Calculated properties

crystal & symmetry & case & functional & remark & result \\
\hline
ordered Ti$_3$Te$_{0.5}$S$_{0.5}$ & C2/m & (2,2) superlattice & PBEsol & - & electronic density of states near the Fermi level (within about 0.4 eV) 0.909 states/eV per atom \\
ZrSnSSe3 & Cm & - & rVV10 & - & electronic density of states near the Fermi level (within about 0.4 eV) 0.334 states/eV per atom \\
PtNiCo$_4$ & Pmn2$_1$ & (2,2) superlattice & PBEsol & - & net magnetization 1.27 Bohr magnetons per atom \\
PbCoMnZr & F-43m & - & r2SCAN+rVV10 & not the ground state & electronic density of states near the Fermi level (within about 0.4 eV) 0.848 states/eV per atom; degree of spin polarisation around E$_F$ -71.50 %; largest local spin magnetic moment μ$_{spin}$ 3.665 μB \\